[r2SCAN+D3(BJ)-ATM] Br2CdCl2Rb2 (space group I4/mmm), bromine-site selenium (Se_{Br}), 1 of 10 replaced: total magnetic moment per cell = 1 μ_B, largest local magnetic moment (spin contribution) = 0.639 μ_B